- In5BN6 (space group No. 157): r2SCAN incompressibility 162 GPa
- Al4Sb3As (space group Amm2): PBE calculated band-gap energy 0.42 eV
- VZrSe2Te2, 2D form: LDA formation energy per atom -0.70 eV atom⁻¹
- Nb4CN3 (space group No. 187): PBEsol average DOS within approximately ±0.4 eV of the Fermi level 0.356 states/eV per atom, relative energy vs. Fmm2 ordering 1.389 meV per atom